Simulation summary

crystal, space group, system, theory, remark, result
AgCrTe2, P-3m1, "(11-20) face, 4.2 Å thin film", AM05, -, D(E) averaged from about 0.2 eV below to about 0.2 eV above EF 0.503 states/eV per atom; spin polarization near EF 99.86 %; maximum site-projected spin moment 3.200 μ_B
tetragonal LaC2, I4/mmm, -, DFT (PBEsol), -, D(E) averaged from about 0.2 eV below to about 0.2 eV above EF 0.332 states/eV per atom; Fermi velocity averaged over the Fermi surface 7.453 10⁵ m/s
L10 CoNi, P4/mmm, "(110) surface, 5.1 Å film", DFT-LDA, -, D(E) averaged from about 0.2 eV below to about 0.2 eV above EF 1.618 states/eV per atom; spin polarization near EF -79.47 %; maximum site-projected spin moment 1.843 μ_B
B2 HfCo, Pm-3m, "(110) surface, 13.2 Å film", r2SCAN meta-GGA, not the ground state; doubtful, D(E) averaged from about 0.2 eV below to about 0.2 eV above EF 0.502 states/eV per atom; spin polarization near EF 20.61 %; maximum site-projected spin moment 1.322 μ_B
MgZnSe2, P4/mmm, "(110) face, 10.9 Å thin film", DFT (PBE), doubtful, D(E) averaged from about 0.2 eV below to about 0.2 eV above EF 0.067 states/eV per atom
RuO2, P42/mnm, -, DFT (PBEsol), -, D(E) averaged from about 0.2 eV below to about 0.2 eV above EF 0.568 states/eV per atom
MoReS2Se2, Cm, -, DFT (PBEsol), -, D(E) averaged from about 0.2 eV below to about 0.2 eV above EF 0.412 states/eV per atom
Li4Mg, C2/m, "(100) face, 6.8 Å thin film", DFT-LDA, -, D(E) averaged from about 0.2 eV below to about 0.2 eV above EF 0.533 states/eV per atom
HfTiN, Cmmm, "(010) face, 7.5 Å thin film", DFT (PBE), -, D(E) averaged from about 0.2 eV below to about 0.2 eV above EF 0.958 states/eV per atom
In, Fm-3m, "(001) face, 9.5 Å thin film", DFT (PBE), doubtful, D(E) averaged from about 0.2 eV below to about 0.2 eV above EF 0.545 states/eV per atom
TaMoAs2I2, Cm, "isolated sheet, 2-layer", rev-vdW-DF2, -, D(E) averaged from about 0.2 eV below to about 0.2 eV above EF 0.418 states/eV per atom
CdO, Fm-3m, "(001) face, 11.8 Å thin film", DFT-LDA, doubtful, D(E) averaged from about 0.2 eV below to about 0.2 eV above EF 0.059 states/eV per atom
Pd7Ga3, C2/m, -, DFT (PBE), -, D(E) averaged from about 0.2 eV below to about 0.2 eV above EF 0.301 states/eV per atom
Co2Cu3, Immm, -, DFT (PBEsol), -, D(E) averaged from about 0.2 eV below to about 0.2 eV above EF 0.744 states/eV per atom; spin polarization near EF -54.10 %; maximum site-projected spin moment 1.468 μ_B
MnP-type NiSi, Pnma, "(100) surface, 10.3 Å film", optB88-vdW, -, D(E) averaged from about 0.2 eV below to about 0.2 eV above EF 0.409 states/eV per atom
alpha-Sn, -, -, DFT-LDA, doubtful, D(E) averaged from about 0.2 eV below to about 0.2 eV above EF 0.080 states/eV per atom
TaMoSe4, Pmmn, "isolated sheet, 2-layer", PBE+D3(BJ), -, D(E) averaged from about 0.2 eV below to about 0.2 eV above EF 0.585 states/eV per atom
fcc Cu, -, -, DFT (PBE), -, D(E) averaged from about 0.2 eV below to about 0.2 eV above EF 0.294 states/eV per atom; Fermi velocity averaged over the Fermi surface 11.23 10⁵ m/s
TiMoSe4, Pmma, "isolated sheet, layer count 1", PBE+D2, -, D(E) averaged from about 0.2 eV below to about 0.2 eV above EF 0.540 states/eV per atom
InAlBi2, R-3m, "(11-20) face, 6.4 Å thin film", rev-vdW-DF2, -, D(E) averaged from about 0.2 eV below to about 0.2 eV above EF 0.737 states/eV per atom
marcasite FeTe2, Pnnm, -, DFT-LDA, -, D(E) averaged from about 0.2 eV below to about 0.2 eV above EF 0.172 states/eV per atom
TaC, -, "(11-20)-oriented film, with a thickness of about 8 Å", AM05, doubtful, D(E) averaged from about 0.2 eV below to about 0.2 eV above EF 0.332 states/eV per atom
Ti4CdAlC2, P-6m2, -, DFT (PBEsol), -, D(E) averaged from about 0.2 eV below to about 0.2 eV above EF 0.519 states/eV per atom; G_VRH 84.91 GPa; isotropic Young's modulus in the Voigt–Reuss–Hill (VRH) scheme 211.1 GPa; second-order elastic constant C11 299.5 GPa; second-order elastic constant C12 75.97 GPa; second-order elastic constant C13 59.30 GPa
B2 NiAl, Pm-3m, "(110) surface, 12.1 Å film", DFT (PBEsol), -, D(E) averaged from about 0.2 eV below to about 0.2 eV above EF 0.476 states/eV per atom